Computed values

formula, symmetry, system, theory, result
CrTa2SeS5, Cm, -, r²SCAN+rVV10, calculated energy band gap of an isolated layer 0.00 eV; calculated monolayer band gap in one spin channel 1.59 eV
Co₃Pt₅, P4/mmm, "(1 0 4)-oriented surface, Co₃Pt₅ termination above Co₃Pt₅", r2SCAN, change in distance of the outermost Pt atoms from the slab midplane on relaxation 0.00 Å; change in distance of the outermost Co atoms from the slab midplane on relaxation -0.10 Å